Q: What does LDA give for RuO2 [No. 205]?
A: The density of states within about 0.4 eV of the Fermi level is 0.554 states/eV per atom.

Task: estimate the SCAN result for ordered Rh3As1.5P0.5 [No. 42].
Answer: density of states within about 0.4 eV of the Fermi level 0.536 states/eV per atom

Q: What does PBEsol give for AlIn3 [P63/mmc]?
A: The density of states within about 0.4 eV of the Fermi level is 0.464 states/eV per atom and the highest zone-centre vibration of the computed cell is 154.0 cm⁻¹.

Q: What does PBEsol give for HfZr4Au [No. 123]?
A: The density of states within about 0.4 eV of the Fermi level is 1.075 states/eV per atom and the highest zone-centre vibration of the computed cell is 209.1 cm⁻¹.

Task: estimate the HSE06 result for Rh3Pt3Au2Zn4 [No. 139].
Answer: density of states within about 0.4 eV of the Fermi level 0.444 states/eV per atom and energy of mixing from Pt3AuZn2 and Rh3AuZn2 in the P4/mmm structure -12.60 meV/atom

Task: estimate the rSCAN result for Cr8Al3C [P422].
Answer: density of states within about 0.4 eV of the Fermi level 0.857 states/eV per atom

Task: estimate the r2SCAN result for Ta2NbW3C4 [No. 6].
Answer: density of states within about 0.4 eV of the Fermi level 0.420 states/eV per atom, shear modulus (Hill average) 141.7 GPa, Young's modulus (Hill average) 370.1 GPa, highest zone-centre vibration of the computed cell 672.4 cm⁻¹, energy of mixing from TaNb2C2 and TaW2C2 in the R-3m structure -1.477 meV/atom and Poisson's ratio (Hill average) 0.306

Q: What does r2SCAN give for Hf3Ru6InGa2 [No. 71]?
A: The density of states within about 0.4 eV of the Fermi level is 0.851 states/eV per atom, the highest zone-centre vibration of the computed cell is 219.2 cm⁻¹ and the energy of mixing from HfRu2In and HfRu2Ga in the Fm-3m structure is 8.369 meV/atom.

Q: What does HSE06 give for Cu7AgP4 [No. 215]?
A: The density of states within about 0.4 eV of the Fermi level is 0.336 states/eV per atom, the highest zone-centre vibration of the computed cell is 338.6 cm⁻¹ and the energy of mixing from Cu2P and Ag2P in the Fm-3m structure is 26.44 meV/atom.

Task: estimate the LDA result for RuPd2Al3 [No. 123].
Answer: density of states within about 0.4 eV of the Fermi level 0.298 states/eV per atom

Task: estimate the r2SCAN result for TaNiCoCu3 [No. 160].
Answer: density of states within about 0.4 eV of the Fermi level 0.704 states/eV per atom, highest zone-centre vibration of the computed cell 429.2 cm⁻¹ and energy of mixing from TaNiCu4 and TaNiCo4 in the F-43m structure 72.89 meV/atom

Task: estimate the r²SCAN+rVV10 result for AuZnAl4 [No. 141] (cell parameters taken from NiZnAl4).
Answer: density of states within about 0.4 eV of the Fermi level 0.196 states/eV per atom